Computed values

formula, system, functional, remark, result
amorphous indium zinc oxide with an atomic In:Zn ratio of 1:5, "O atom (bonded to 2 In and 2 Zn; 2.97 Å from the defect) at an O vacancy holding two H (charge 0; as two H on metals; the missing O was bonded to 4 Zn; nearest metals Zn at 1.7 Å, Zn at 2.0 Å, Zn at 2.1 Å, Zn at 2.6 Å and In at 3.1 Å)", HSE06 on r2SCAN geometries, such values missed their lab check; a learned potential made the glass, quadrupole coupling C_Q of ¹⁷O 2.74 MHz
GaAlAs2 (P-4m2) with a substitutional S concentration of 3.4×10²⁰/cm³ (1.56% of As lattice sites), "long-range-ordered alloy, regularly spaced neutral dopants, constrained to the pristine r2SCAN cell, no SO coupling", LAK on r2SCAN geometries, not checked against measurements; the sampled k-points may miss some valleys, Fermi level above the conduction band edge 0.295 eV
β-Si3N4(0001) slab with 6.0 NH2 and 6.0 NH surface sites per nm², "reaction N-Ti(NH2)2(NMe2)* + NH3 → N-Ti(NH2)3* + HNMe2 (co-reactant's ligand exchange; following N-H* + Ti(NMe2)4 → N-Ti(NMe2)3* + HNMe2 and then N-Ti(NMe2)3* + NH3 → N-Ti(NH2)(NMe2)2* + HNMe2 and then N-Ti(NH2)(NMe2)2* + NH3 → N-Ti(NH2)2(NMe2)* + HNMe2; the grafted Ti is bonded to one NH of the surface), 1.50 nm² supercell", r2SCAN+rVV10, -, zero-point correction to the activation barrier (from the adsorbed state) -0.16 eV; zero-point correction to the transition-state energy (relative to the separated reactants) -0.05 eV; zero-point correction to the adsorption energy before reaction 0.11 eV; zero-point correction to the reaction energy (from the separated reactants to the separated products) 0.07 eV
cubic ZnTe, Nb_Zn center, HSE06, -, emission width at 300 K (hole capture at charge 0) 0.29 eV
2H-WSe2 (space group P63/mmc) with Fe replacing 4.17% of the W atoms (6.7×10²⁰ cm⁻³), "bulk layered host, neutral dopant superlattice, pristine r2SCAN+rVV10 lattice constants, dopant site symmetry -6m2", r2SCAN+rVV10, "not checked against measurements; another form is close in energy, and other methods may prefer it", lattice strain perpendicular to c if the cell were freed 0.161 %; linear lattice strain per dopant density 0.61 Å³; theoretical change in the band gap from the dopants' lattice strain alone -0.011 eV
Al(hfac)Cl adsorbed on Al/Cu-terminated θ-CuAl2(101), hfac: hexafluoroacetylacetonate, rev-vdW-DF2, -, net Bader charge on the adsorbate -1.19 e; work function change on adsorption (one adsorbate per 1.88 nm²) 0.46 eV; highest harmonic wavenumber of the adsorbate 3101 cm-1
wurtzite GaN, "Hg_Ga center, charge +1, spin 1, about Cs symmetry, nucleus: Ga with 4 N at 1.93 to 1.95 Å, 3.91 Å from the atom with the most spin, mean of 2 alike", HSE06, the isotropic part lacks core polarization, isotropic ⁶⁹Ga hyperfine coupling a -17.4 MHz; axial ⁶⁹Ga hyperfine coupling b (A∥ = a + 2b) 1.13 MHz
Co on the Al sublattice at the Σ9 (221)[1-10] symmetric tilt GB of CsCl-ordered RuAl, A = 0.80 nm² per solute, RPBE, not checked against measurements; the fracture surfaces are metastable, Rice-Wang change in the work of separation per solute atom (negative if embrittling) (solute at its most stable site on either fracture surface) 0.15 eV
(101)-oriented alpha-cristobalite SiO2 with a silanol number of 4.9 OH/nm2 (all single silanols), "reaction O-Si(SiCl3)Cl2* + H2O2 → O-Si(SiCl3)Cl(OOH)* + HCl (co-reactant's ligand exchange; following O-H* + Si2Cl6 → O-Si(SiCl3)Cl2* + HCl; the grafted Si is bonded to one O of the surface; SiCl3 = trichlorosilyl), 1.63 nm² supercell", r2SCAN+rVV10, -, length of the new Si-O bond in the product 1.65 Å
the gas-phase dissociation TePhCl → TePh + Cl, -, ωB97M-V//ωB97X-D3(BJ), not checked against measurements, bond dissociation energy at 0 K 2.56 eV
gaseous HfCl4(NHMe2), name: tetrachloro(dimethylamine)hafnium, binary-encounter-Bethe (BEB) theory on G0W0 levels//ωB97X-D3(BJ), not checked against measurements, "electron-impact ionization rate coefficient (Maxwellian electrons, kT = 2 eV) 4.6e-16 m³/s; electron-impact ionization rate coefficient (Maxwellian electrons, kT = 3 eV) 4.6e-15 m³/s; electron-impact ionization rate coefficient (Maxwellian electrons, kT = 5 eV) 3.3e-14 m³/s; electron-impact ionization rate coefficient (Maxwellian electrons, kT = 10 eV) 1.8e-13 m³/s"
Hf(NH3)F4(a) → Hf(NH2)F4(a) + H(a) on HfN(100)-Hf/N, -, harmonic transition-state theory on optB88-vdW//rev-vdW-DF2, the same calculation in rev-vdW-DF2 missed its lab check on barriers, "log10 of the forward rate constant in s⁻¹ (200 °C) 1.9; log10 of the forward rate constant in s⁻¹ (300 °C) 3.6; log10 of the forward rate constant in s⁻¹ (400 °C) 4.8; log10 of the backward rate constant in s⁻¹ (300 °C, per site at unit coverages) -9.7"